Relaxed structures from a DFT study of these cases:
- N on Si's site with added H near the interface of SiO2 on Si(001) (model 2)
- N on Si's site near the interface of SiO2 on Si(001) (model 2)

They can include metastable forms and reference structures, such as a clean host or a free molecule. Learned potentials proposed many of the starting structures, and made any amorphous part.

A periodic cell (H6NO84Si166, charge -1), relaxed in HSE06:
257
Lattice="12.1738 0 0 0 12.1738 0 0.0833 -0.0539 29.9199" pbc="T T T"
H 12.08 8.188 0.078
Si 9.011 6.91 0.176
Si 7.011 10.726 0.584
Si 4.106 5.257 0.667
O 7.816 7.893 0.687
Si 0.913 0.395 0.867
O 8.595 5.536 0.921
Si 10.036 2.987 1.12
O 3.941 6.807 1.089
Si 11.114 7.729 1.088
H 3.52 1.22 1.192
Si 12.168 4.069 1.249
O 2.037 11.421 1.178
Si 4.91 1.745 1.251
Si 10.893 11.62 1.299
O 2.997 9.093 1.907
Si 7.31 8.813 1.968
Si 6.147 0.04 2.247
Si 8.729 4.584 2.249
Si 1.124 2.325 2.329
Si 4.747 3.759 2.37
Si 3.555 7.645 2.435
Si 9.916 1.131 2.517
Si 12.036 6.058 2.47
Si 10.978 9.622 2.486
Si 2.512 10.55 2.477
Si 5.59 7.993 3.546
Si 6.739 4.262 3.556
Si 9.025 9.166 3.649
Si 4.355 11.481 3.643
Si 7.929 0.642 3.671
Si 2.966 2.999 3.687
Si 1.794 6.663 3.7
Si 10.268 5.45 3.838
Si 0.632 10.197 3.841
Si 11.644 1.798 3.904
Si 6.138 6.112 4.923
Si 3.688 1.155 4.989
Si 7.313 2.465 5.013
Si 8.497 10.973 5.048
Si 2.397 4.829 5.055
Si 9.645 7.336 5.073
Si 4.949 9.706 5.053
Si 0.056 12.086 5.145
Si 10.972 3.646 5.175
Si 1.234 8.409 5.181
Si 4.296 5.461 6.323
Si 1.909 0.542 6.43
Si 5.497 1.809 6.371
Si 9.119 3.018 6.447
Si 7.866 6.684 6.432
Si 3.11 9.075 6.429
Si 6.719 10.337 6.443
Si 10.349 11.519 6.425
Si 0.627 4.254 6.492
Si 11.518 7.869 6.451
Si 4.895 3.64 7.731
Si 6.107 -0.009 7.765
Si 9.756 1.177 7.779
Si 1.274 2.382 7.774
Si 8.512 4.854 7.789
Si 12.161 6.067 7.828
Si 3.7 7.251 7.767
Si 7.304 8.506 7.807
Si 10.966 9.712 7.802
Si 2.493 10.903 7.803
Si 7.939 0.563 9.126
Si 11.617 1.758 9.121
Si 3.089 3.012 9.129
Si 6.698 4.232 9.145
Si 1.852 6.685 9.132
Si 10.341 5.437 9.166
Si 5.486 7.886 9.165
Si 9.15 9.095 9.152
Si 0.636 10.318 9.158
Si 4.308 11.538 9.15
Si 3.676 1.173 10.509
Si 7.301 2.369 10.474
Si 10.994 3.579 10.462
Si 2.486 4.854 10.469
Si 6.124 6.072 10.518
Si 9.782 7.29 10.514
Si 1.253 8.497 10.524
Si 4.889 9.72 10.526
Si 8.553 10.925 10.503
Si 12.2 12.134 10.549
Si 9.161 2.929 11.78
Si 0.655 4.228 11.792
Si 1.877 0.538 11.911
Si 5.495 1.766 11.873
Si 4.297 5.462 11.866
Si 7.962 6.718 11.863
Si 11.603 7.883 11.899
Si 3.066 9.114 11.897
Si 6.734 10.336 11.855
Si 10.357 11.508 11.912
Si 8.641 4.807 13.039
Si 1.29 2.438 13.161
Si 4.939 3.624 13.199
Si 0.114 6.033 13.191
Si 3.746 7.307 13.235
Si 7.401 8.582 13.245
Si 9.659 1.149 13.257
Si 11.004 9.698 13.31
Si 2.417 10.865 13.348
Si 6.03 12.089 13.254
Si 11.605 1.758 14.425
Si 6.857 4.288 14.411
Si 10.421 5.36 14.442
Si 3.113 3.024 14.558
Si 1.931 6.661 14.567
Si 5.592 7.966 14.578
Si 7.76 0.573 14.675
Si 9.188 9.171 14.713
Si 4.274 11.377 14.7
Si 0.596 10.239 14.784
Si 6.631 6.211 15.73
Si 3.486 1.077 15.828
Si 11.034 3.523 15.811
Si 9.629 7.099 15.802
Si 12.046 0.037 15.933
Si 7.285 2.581 15.917
Si 2.715 4.914 15.925
Si 1.202 8.307 16.119
Si 8.435 10.994 16.147
Si 4.851 9.55 16.181
O 8.119 6.626 16.323
O 5.974 2.798 16.909
Si 0.755 4.285 16.965
O 5.679 5.88 16.972
Si 9.31 2.557 17.134
Si 10.044 0.259 17.176
Si 11.578 7.09 17.232
Si 1.677 0.648 17.258
Si 3.238 8.204 17.43
Si 4.694 2.011 17.54
O 0.077 5.65 17.585
Si 4.182 5.95 17.644
Si 6.683 10.169 17.586
H 2.127 11.637 18.042
O 3.516 2.882 18.297
Si 1.86 2.755 18.381
O 5.374 1.046 18.631
O 8.99 3.198 18.618
O 10.724 10.008 18.647
O 11.159 7.493 18.742
O 2.997 8.635 19.007
Si 5.882 11.774 19.112
N 4.291 5.564 19.228
Si 10.692 11.531 19.207
Si 7.225 8.705 19.482
Si 10.397 8.672 19.494
O 6.357 7.362 19.59
O 8.824 8.377 19.559
O 4.591 11.094 19.817
O 12.152 11.924 19.816
O 1.315 3.021 19.904
Si 9.251 3.151 20.21
O 7.036 12.07 20.204
Si 5.216 6.39 20.312
O 10.859 3.222 20.373
O 9.615 11.542 20.425
Si 2.959 8.315 20.603
H 6.918 9.536 20.667
O 2.403 0.06 20.867
O 8.745 1.777 20.862
O 11.121 8.862 20.92
Si 8.375 0.224 21.02
Si 0.144 2.974 21.019
O 8.435 4.316 20.979
O 1.475 7.776 20.993
O 4.194 7.419 21.132
Si 3.63 11.184 21.102
Si 0.81 0.086 21.174
O 3.025 9.733 21.386
O 6.123 5.559 21.46
O 0.286 1.517 21.704
Si 12.229 7.996 21.719
O 11.571 6.533 21.863
Si 7.267 4.611 22.085
O 0.291 4.057 22.192
O 0.544 11.202 22.336
O 4.553 11.599 22.354
H 8.182 12.068 22.431
O 6.616 3.201 22.61
Si 11.917 5.381 22.917
O 0.177 8.765 23.15
O 8.031 5.177 23.44
Si 12.184 10.319 23.553
O 4.886 1.553 23.75
O 10.629 5.192 23.847
O 0.933 5.926 23.843
O 10.644 10.756 23.814
Si 4.565 -0.013 23.851
Si 6.059 2.611 24.007
Si 9.224 4.784 24.478
O 3.111 11.922 24.505
O 9.37 3.183 24.701
O 8.155 10.592 24.832
O 5.677 11.448 24.768
O 7.204 1.846 24.883
O 5.424 3.814 24.865
O 5.469 6.408 24.919
O 0.89 10.592 24.896
O 3.119 5.217 24.954
O 6.206 8.908 25.005
Si 9.665 11.099 25.046
O 9.557 0.541 25.222
Si 1.552 5.442 25.226
Si 8.722 1.915 25.445
Si 4.645 5.102 25.391
Si 6.678 10.389 25.425
Si 2.311 11.008 25.549
O 0.874 4.018 25.655
O 9.036 5.511 25.932
Si 5.915 7.608 25.894
O 3.183 9.711 25.968
O 1.28 6.633 26.291
O 10.274 10.219 26.257
O 2.841 2.478 26.48
O 7.237 7.233 26.742
Si 1.323 2.935 26.778
O 0.386 1.591 26.889
O 2.088 11.797 26.939
O 8.739 2.216 27.034
O 4.665 5.076 27.013
O 4.728 7.884 26.954
H 3.555 2.582 27.114
O 6.657 10.5 27.059
Si 8.172 6.009 27.212
Si 3.644 8.998 27.351
O 11.97 8.52 27.533
Si 11.084 9.895 27.6
Si 0.841 0.259 27.726
O 7.228 4.769 27.687
Si 1.038 7.445 27.663
O 11.956 11.228 27.904
O 2.356 8.314 28.045
O 5.358 2.87 28.067
Si 5.694 4.465 28.077
O 1.188 3.709 28.174
O 5.465 0.258 28.316
O 4.386 10.03 28.368
Si 5.802 10.836 28.416
O 9.242 0.158 28.549
O 9.049 6.544 28.483
Si 8.834 1.723 28.551
O 0.837 6.279 28.79
O 9.962 9.793 28.788
Si 5.817 1.657 29.052
O 1.222 0.752 29.222
O 7.406 1.831 29.292
Si 1.269 4.794 29.34
O 9.827 2.643 29.431
O 5.415 5.108 29.526
Si 9.362 11.094 29.623
O 2.818 4.778 29.845

A periodic cell (H6NO84Si166, net moment 1 μB), relaxed in HSE06:
257
Lattice="12.1738 0 0 0 12.1738 0 0.0833 -0.0539 29.9199" pbc="T T T"
H 12.091 8.192 0.077
Si 9.016 6.912 0.171
Si 7.019 10.73 0.585
Si 4.115 5.263 0.667
O 7.824 7.897 0.686
Si 0.921 0.398 0.868
O 8.601 5.54 0.921
Si 10.043 2.99 1.116
O 3.962 6.814 1.09
Si 11.122 7.731 1.083
H 3.527 1.223 1.201
Si 12.175 4.069 1.245
O 2.046 11.425 1.177
Si 4.917 1.749 1.25
Si 10.901 11.623 1.297
O 3.009 9.096 1.909
Si 7.319 8.816 1.966
Si 6.156 0.045 2.247
Si 8.737 4.586 2.247
Si 1.133 2.328 2.328
Si 4.757 3.763 2.368
Si 3.568 7.649 2.435
Si 9.926 1.135 2.516
Si 12.044 6.059 2.465
Si 10.986 9.623 2.483
Si 2.522 10.553 2.476
Si 5.601 7.996 3.548
Si 6.749 4.264 3.555
Si 9.035 9.166 3.647
Si 4.365 11.484 3.641
Si 7.939 0.644 3.669
Si 2.977 3.001 3.684
Si 1.803 6.663 3.696
Si 10.279 5.452 3.835
Si 0.64 10.198 3.837
Si 11.654 1.801 3.902
Si 6.149 6.114 4.922
Si 3.699 1.158 4.987
Si 7.324 2.467 5.012
Si 8.508 10.975 5.045
Si 2.407 4.831 5.053
Si 9.655 7.337 5.071
Si 4.959 9.709 5.052
Si 0.067 12.087 5.141
Si 10.982 3.648 5.173
Si 1.245 8.41 5.177
Si 4.308 5.462 6.321
Si 1.921 0.542 6.426
Si 5.509 1.81 6.369
Si 9.13 3.019 6.446
Si 7.878 6.684 6.432
Si 11.529 7.87 6.449
Si 3.121 9.075 6.426
Si 6.731 10.338 6.44
Si 10.361 11.52 6.422
Si 0.639 4.254 6.49
Si 4.908 3.641 7.729
Si 6.12 -0.007 7.763
Si 9.769 1.177 7.777
Si 1.286 2.381 7.771
Si 8.524 4.853 7.789
Si 12.172 6.068 7.826
Si 3.711 7.252 7.764
Si 7.315 8.507 7.804
Si 10.978 9.714 7.8
Si 2.504 10.903 7.799
Si 7.953 0.561 9.125
Si 11.631 1.756 9.118
Si 3.102 3.01 9.126
Si 6.71 4.228 9.146
Si 1.864 6.685 9.128
Si 9.162 9.096 9.148
Si 4.321 11.537 9.145
Si 10.354 5.436 9.165
Si 5.498 7.885 9.161
Si 0.648 10.32 9.156
Si 3.69 1.171 10.505
Si 7.316 2.364 10.475
Si 11.009 3.575 10.459
Si 2.498 4.853 10.464
Si 6.138 6.072 10.515
Si 9.793 7.29 10.509
Si 1.264 8.498 10.519
Si 4.905 9.72 10.521
Si 8.568 10.924 10.503
Si 0.039 12.134 10.552
Si 9.179 2.923 11.778
Si 0.671 4.224 11.789
Si 1.894 0.538 11.912
Si 5.507 1.754 11.873
Si 4.309 5.458 11.859
Si 7.976 6.715 11.861
Si 11.612 7.889 11.893
Si 3.079 9.118 11.888
Si 6.748 10.333 11.854
Si 10.37 11.507 11.916
Si 8.662 4.803 13.032
Si 1.303 2.438 13.165
Si 4.962 3.622 13.188
Si 0.112 6.033 13.177
Si 3.764 7.31 13.221
Si 7.421 8.58 13.243
Si 9.673 1.147 13.261
Si 11.012 9.694 13.316
Si 2.428 10.861 13.347
Si 6.046 12.079 13.261
Si 11.623 1.754 14.43
Si 6.882 4.27 14.399
Si 10.434 5.36 14.446
Si 1.931 6.685 14.536
Si 3.148 3.004 14.552
Si 5.611 7.951 14.569
Si 7.773 0.568 14.681
Si 9.2 9.166 14.723
Si 4.28 11.366 14.706
Si 0.606 10.252 14.786
Si 6.652 6.19 15.706
Si 3.502 1.066 15.849
Si 11.044 3.52 15.809
Si 9.63 7.09 15.808
Si 7.299 2.574 15.919
Si 2.661 4.911 15.871
Si 12.058 0.041 15.951
Si 1.169 8.288 16.11
Si 4.897 9.53 16.188
Si 8.454 10.994 16.152
O 8.121 6.613 16.332
O 5.988 2.802 16.915
O 5.679 5.846 16.945
Si 0.749 4.276 16.996
Si 9.322 2.557 17.136
Si 10.055 0.259 17.191
Si 1.692 0.649 17.276
Si 11.562 7.073 17.253
Si 3.196 8.272 17.429
Si 4.715 2.007 17.552
O 0.082 5.644 17.614
Si 4.179 5.88 17.563
Si 6.705 10.181 17.602
H 2.146 11.64 18.062
O 3.545 2.91 18.303
Si 1.883 2.754 18.402
O 8.997 3.214 18.61
O 5.395 1.058 18.656
O 10.719 10.006 18.653
O 11.159 7.492 18.758
O 2.985 8.642 19.005
Si 5.892 11.779 19.133
N 4.228 5.656 19.187
Si 10.698 11.528 19.221
Si 7.234 8.71 19.483
Si 10.399 8.675 19.509
O 6.358 7.356 19.552
O 8.825 8.37 19.575
O 4.59 11.099 19.816
O 12.163 11.916 19.82
O 1.335 3.033 19.917
Si 9.261 3.154 20.202
O 7.043 12.052 20.229
Si 5.239 6.418 20.311
O 10.87 3.225 20.359
O 9.621 11.538 20.438
Si 2.942 8.335 20.612
H 6.898 9.506 20.683
O 8.751 1.776 20.84
O 2.408 0.068 20.87
O 11.122 8.872 20.93
Si 8.387 0.227 21.036
Si 0.149 2.979 21.025
O 8.432 4.314 20.967
O 1.471 7.788 20.997
O 4.188 7.421 21.094
Si 3.639 11.201 21.111
Si 0.814 0.086 21.183
O 6.107 5.526 21.407
O 3.035 9.743 21.388
O 0.286 1.519 21.7
Si 12.223 8.002 21.737
O 11.573 6.537 21.858
Si 7.266 4.595 22.077
O 0.287 4.064 22.193
O 0.552 11.2 22.342
O 4.567 11.605 22.356
H 8.201 12.091 22.451
O 6.605 3.196 22.597
Si 11.909 5.387 22.922
O 0.179 8.772 23.161
O 8.014 5.184 23.421
Si 12.184 10.328 23.567
O 4.878 1.558 23.748
O 10.609 5.2 23.829
O 0.922 5.936 23.845
O 10.643 10.766 23.811
Si 4.567 -0.01 23.859
Si 6.051 2.614 24.007
Si 9.208 4.793 24.471
O 3.11 11.916 24.497
O 9.353 3.192 24.686
O 5.42 3.829 24.845
O 8.156 10.594 24.831
O 5.682 11.457 24.773
O 7.196 1.853 24.88
O 3.114 5.227 24.942
O 5.463 6.418 24.915
O 0.889 10.602 24.905
O 6.201 8.915 25.004
Si 9.663 11.107 25.048
O 9.551 0.55 25.212
Si 1.549 5.452 25.229
Si 8.717 1.923 25.442
Si 4.637 5.11 25.388
Si 6.68 10.392 25.43
Si 2.313 11.014 25.557
O 0.865 4.03 25.654
O 9.021 5.523 25.918
Si 5.909 7.615 25.895
O 3.18 9.718 25.976
O 1.284 6.646 26.289
O 10.279 10.23 26.256
O 2.843 2.499 26.441
O 7.231 7.24 26.742
Si 1.327 2.943 26.77
O 0.387 1.602 26.891
O 2.096 11.816 26.939
O 8.741 2.223 27.029
O 4.661 5.077 27.007
O 4.722 7.886 26.955
H 3.549 2.544 27.09
O 6.66 10.501 27.063
Si 8.165 6.014 27.209
Si 3.643 9.002 27.359
O 11.971 8.526 27.53
Si 11.088 9.903 27.6
Si 0.844 0.27 27.727
O 7.224 4.771 27.676
Si 1.038 7.451 27.665
O 11.964 11.234 27.901
O 5.359 2.869 28.059
Si 5.691 4.464 28.071
O 2.354 8.32 28.053
O 1.218 3.712 28.17
O 5.468 0.259 28.317
O 4.389 10.032 28.373
Si 5.805 10.838 28.42
O 9.247 0.164 28.546
Si 8.837 1.729 28.548
O 9.047 6.544 28.479
O 0.834 6.279 28.785
O 9.966 9.801 28.786
Si 5.82 1.66 29.049
O 1.227 0.76 29.224
O 7.409 1.836 29.287
Si 1.276 4.798 29.337
O 9.831 2.648 29.429
O 5.417 5.106 29.519
Si 9.367 11.102 29.621
O 2.82 4.793 29.857

A periodic cell (H6O84Si167), relaxed in r2SCAN:
257
Lattice="12.1738 0 0 0 12.1738 0 0.0833 -0.0539 29.9199" pbc="T T T"
Si 9.035 6.917 0.14
H 12.113 8.205 0.051
Si 4.115 5.261 0.642
O 7.841 7.911 0.639
Si 7.019 10.737 0.554
Si 0.933 0.399 0.824
O 8.602 5.55 0.895
H 3.537 1.226 1.134
Si 10.049 2.992 1.079
O 3.939 6.816 1.054
Si 11.141 7.736 1.055
O 2.049 11.415 1.143
Si 4.924 1.756 1.215
Si 0.012 4.069 1.215
Si 10.903 11.63 1.251
Si 7.327 8.816 1.933
O 3.008 9.094 1.886
Si 6.153 0.048 2.224
Si 8.738 4.584 2.217
Si 1.139 2.322 2.302
Si 4.753 3.763 2.349
Si 12.053 6.056 2.441
Si 3.566 7.644 2.413
Si 10.991 9.633 2.45
Si 9.927 1.137 2.484
Si 2.521 10.554 2.454
Si 6.752 4.259 3.534
Si 5.605 7.987 3.521
Si 7.943 0.64 3.648
Si 9.044 9.162 3.623
Si 4.362 11.484 3.627
Si 2.976 2.996 3.67
Si 1.807 6.658 3.683
Si 10.284 5.442 3.815
Si 0.641 10.199 3.82
Si 11.657 1.796 3.881
Si 6.15 6.107 4.906
Si 3.696 1.155 4.984
Si 7.326 2.46 4.999
Si 2.405 4.822 5.044
Si 4.961 9.702 5.032
Si 8.513 10.968 5.029
Si 9.663 7.328 5.055
Si 0.068 12.086 5.133
Si 10.984 3.639 5.165
Si 1.245 8.409 5.163
Si 4.308 5.449 6.309
Si 1.917 0.542 6.432
Si 5.51 1.803 6.366
Si 9.13 3.006 6.444
Si 7.883 6.676 6.417
Si 11.534 7.86 6.445
Si 3.123 9.07 6.416
Si 6.734 10.329 6.426
Si 10.364 11.514 6.418
Si 0.639 4.247 6.493
Si 4.906 3.634 7.73
Si 3.708 7.237 7.749
Si 9.764 1.162 7.788
Si 1.276 2.377 7.792
Si 8.525 4.847 7.785
Si 12.177 6.061 7.838
Si 7.316 8.496 7.795
Si 10.984 9.705 7.798
Si 2.511 10.899 7.8
Si 6.126 12.154 7.76
Si 7.948 0.539 9.146
Si 11.613 1.753 9.147
Si 3.103 3.006 9.141
Si 6.712 4.219 9.147
Si 1.877 6.681 9.145
Si 5.495 7.855 9.145
Si 9.163 9.085 9.143
Si 10.351 5.427 9.173
Si 0.656 10.311 9.159
Si 4.334 11.525 9.15
Si 3.712 1.163 10.516
Si 7.321 2.36 10.484
Si 10.983 3.577 10.499
Si 2.501 4.849 10.493
Si 6.139 6.058 10.524
Si 9.79 7.286 10.513
Si 1.285 8.502 10.542
Si 4.896 9.677 10.507
Si 8.557 10.888 10.528
Si 0.038 12.116 10.562
Si 9.146 2.93 11.838
Si 0.658 4.228 11.814
Si 1.908 0.529 11.905
Si 5.535 1.746 11.895
Si 4.325 5.441 11.896
Si 7.978 6.701 11.873
Si 11.618 7.885 11.886
Si 3.1 9.127 11.933
Si 6.727 10.23 11.86
Si 10.366 11.483 11.932
Si 8.605 4.822 13.103
Si 1.327 2.425 13.152
Si 4.971 3.6 13.246
Si 0.077 6.042 13.199
Si 6.039 12.004 13.203
Si 9.681 1.129 13.281
Si 3.755 7.293 13.262
Si 7.398 8.501 13.322
Si 11.014 9.662 13.331
Si 2.457 10.9 13.391
Si 11.666 1.725 14.406
Si 6.829 4.326 14.52
Si 10.401 5.366 14.488
Si 7.824 0.283 14.606
Si 3.132 3.023 14.577
Si 1.903 6.675 14.552
Si 5.572 7.897 14.686
Si 9.23 9.06 14.762
Si 0.614 10.241 14.782
Si 4.303 11.49 14.761
O 7.045 1.298 15.661
Si 11.219 3.548 15.741
Si 12.106 0.03 15.946
Si 2.735 4.944 15.898
Si 9.554 7.025 15.926
Si 3.621 1.227 15.994
Si 7.474 2.812 16.143
Si 6.491 6.121 16.053
Si 1.175 8.3 16.112
Si 4.894 9.623 16.167
Si 8.561 10.889 16.176
O 8.023 6.64 16.52
Si 0.821 4.323 17.046
Si 9.586 2.665 17.123
Si 10.106 0.297 17.186
Si 1.722 0.66 17.281
Si 4.319 6.097 17.347
Si 11.555 7.087 17.295
Si 3.256 8.312 17.353
Si 6.711 10.248 17.576
Si 6.318 4.031 17.715
O 0.1 5.668 17.671
Si 4.666 2.346 17.819
H 2.155 11.658 18.09
Si 1.702 2.695 18.509
O 5.58 1.255 18.65
O 9.516 3.486 18.571
O 3.342 2.837 18.698
O 11.18 7.571 18.793
O 10.676 10.09 18.767
O 4.451 5.715 18.974
O 3.008 8.602 18.954
Si 5.883 11.89 19.062
Si 10.677 11.635 19.269
O 6.34 7.387 19.445
Si 7.206 8.771 19.452
O 8.793 8.405 19.572
Si 10.37 8.719 19.553
O 4.504 11.265 19.653
O 12.139 12.003 19.89
O 0.982 2.911 19.957
Si 9.215 3.181 20.128
O 8.289 1.871 20.211
Si 5.271 6.431 20.213
O 6.941 11.889 20.294
O 9.59 11.767 20.477
Si 2.944 8.334 20.554
H 6.814 9.458 20.698
O 10.623 2.841 20.829
O 2.404 0.045 20.894
Si 8.253 0.412 20.9
O 8.418 4.353 20.913
O 4.104 7.271 20.985
O 1.451 7.898 20.983
O 11.046 8.858 21.007
Si 3.683 11.228 21.04
Si 12.179 2.808 21.238
Si 0.827 0.028 21.257
O 6.081 5.509 21.305
O 3.217 9.717 21.324
Si 12.197 7.987 21.744
O 11.633 6.478 21.777
O 0.358 1.405 21.959
Si 7.249 4.6 22.023
O 0.228 3.993 22.287
O 0.606 11.005 22.287
O 4.632 11.645 22.271
H 8.18 0.459 22.362
O 6.597 3.198 22.552
Si 11.896 5.38 22.919
O 0.119 8.673 23.219
O 7.978 5.211 23.367
Si 12.174 10.253 23.567
O 4.863 1.57 23.728
Si 4.571 -0.008 23.793
O 10.57 5.291 23.808
O 0.923 5.944 23.818
O 10.651 10.774 23.768
Si 6.05 2.615 23.975
Si 9.175 4.824 24.424
O 3.096 11.877 24.39
O 9.339 3.218 24.614
O 5.667 11.46 24.733
O 7.202 1.846 24.837
O 5.445 3.839 24.823
O 8.154 10.629 24.779
O 3.131 5.232 24.891
O 5.486 6.422 24.898
O 0.881 10.569 24.897
O 6.211 8.922 24.977
Si 9.668 11.126 25.004
O 9.574 0.574 25.165
Si 1.566 5.456 25.195
Si 8.727 1.942 25.392
Si 4.649 5.117 25.365
Si 6.683 10.408 25.391
Si 2.324 11.005 25.501
O 0.876 4.032 25.611
O 8.985 5.534 25.878
Si 5.917 7.628 25.88
O 3.202 9.715 25.926
O 10.276 10.242 26.214
O 1.317 6.65 26.261
O 2.863 2.525 26.402
Si 1.337 2.946 26.731
O 7.232 7.266 26.746
O 0.402 1.598 26.841
O 4.72 7.888 26.934
O 2.127 11.829 26.876
O 8.76 2.254 26.979
O 4.65 5.088 26.986
O 6.673 10.515 27.025
H 3.56 2.532 27.067
Si 8.16 6.024 27.189
Si 3.645 9.014 27.327
O 11.965 8.518 27.482
Si 1.045 7.457 27.635
Si 11.094 9.904 27.555
Si 0.868 0.267 27.677
O 7.221 4.775 27.651
O 11.99 11.227 27.85
O 5.356 2.877 28.026
Si 5.686 4.474 28.049
O 2.349 8.347 28.027
O 1.202 3.711 28.132
O 5.482 0.275 28.274
O 4.389 10.055 28.333
O 9.068 6.537 28.447
Si 5.812 10.851 28.385
O 9.25 0.169 28.483
Si 8.852 1.742 28.497
O 9.97 9.806 28.743
O 0.846 6.282 28.756
Si 5.833 1.673 29.018
O 1.256 0.755 29.176
O 7.426 1.861 29.242
Si 1.284 4.795 29.304
O 9.856 2.65 29.383
O 5.428 5.116 29.502
Si 9.368 11.111 29.573
O 2.838 4.774 29.8
